Simulation summary

Q: What does strained cells' stresses (r²SCAN+rVV10) give for digallium pentatelluride in Cmc2$_{1}$?
A: The longitudinal modulus, as AMSET was given it is 37 GPa.

Task: estimate the HSE06 with independent particles, at 589 nm result for Be4Si11H21 in P-1 (wavelength: 589).
Answer: refractive index at 589 nm, if that lies below the direct gap, on HSE06's bands 2.03 and birefringence at 589 nm, if that lies below the direct gap, on HSE06's bands 0.506